1. Nd₃Si₂S₈I [C2/c]: DFT-r2SCAN elastic constant (C46) -2.2 GPa
2. roubaultite (Cu₂U₃O₈(CO₃)₂(OH)₂·4H₂O): r2SCAN+rVV10 elastic constant (C24) 9.7 GPa, elastic constant (C25) 8.2 GPa, elastic constant (C26) 10.0 GPa, elastic constant (C34) 14.8 GPa, elastic constant (C35) 9.1 GPa, elastic constant (C36) 7.3 GPa
3. Ba₂MnHfO₆ [Fm-3m]: r2SCAN+U elastic constant (C11) 324 GPa, elastic constant (C12) 98.0 GPa, elastic constant (C44) 117 GPa
4. La₂YInO [P4/mmm]: r2SCAN+rVV10 elastic constant (C11) 139 GPa, elastic constant (C12) 26.3 GPa, elastic constant (C13) 54.4 GPa, elastic constant (C33) 137 GPa, elastic constant (C44) 50.0 GPa, elastic constant (C66) 24.3 GPa
5. BaSrTa₂O₇ [Immm]: DFT-r2SCAN elastic constant (C44) 71.4 GPa, elastic constant (C55) 45.4 GPa, elastic constant (C66) 83.3 GPa
6. LaZrTa₃O₁₁ [C2]: DFT-r2SCAN elastic constant (C46) -1.4 GPa
7. Mn₂FeCo [F-43m]: DFT-r2SCAN elastic constant (C11) 145 GPa, elastic constant (C12) 110 GPa, elastic constant (C44) 113 GPa
8. Ca₂MoO₅ [C2]: DFT-r2SCAN elastic constant (C44) 15.7 GPa, elastic constant (C55) 48.7 GPa, elastic constant (C66) 36.6 GPa, elastic constant (C15) -18.6 GPa, elastic constant (C25) 8.6 GPa, elastic constant (C35) -11.4 GPa
9. ordered K₀.₇₅Li₀.₂₅Si [Pnma]: DFT-r2SCAN elastic constant (C11) 37.2 GPa, elastic constant (C12) 11.7 GPa, elastic constant (C13) 11.3 GPa, elastic constant (C22) 34.5 GPa, elastic constant (C23) 13.7 GPa, elastic constant (C33) 34.1 GPa
10. C6H15NO4 [C2]: r2SCAN+rVV10 (remark: elastically unstable) elastic constant (C44) 0.2 GPa, elastic constant (C55) 7.9 GPa, elastic constant (C66) 8.1 GPa, elastic constant (C15) -0.8 GPa, elastic constant (C25) -3.9 GPa, elastic constant (C35) 5.7 GPa
11. NiCu6Ga [I4/mmm]: DFT-r2SCAN elastic constant (C11) 198 GPa, elastic constant (C12) 162 GPa, elastic constant (C13) 141 GPa, elastic constant (C33) 205 GPa, elastic constant (C44) 78.3 GPa, elastic constant (C66) 107 GPa
12. Nb₃V(PO₄)₆ [P1]: r2SCAN+U elastic constant (C24) 7.0 GPa, elastic constant (C25) -3.4 GPa, elastic constant (C26) -0.7 GPa, elastic constant (C34) -0.6 GPa, elastic constant (C35) -1.4 GPa, elastic constant (C36) 0.8 GPa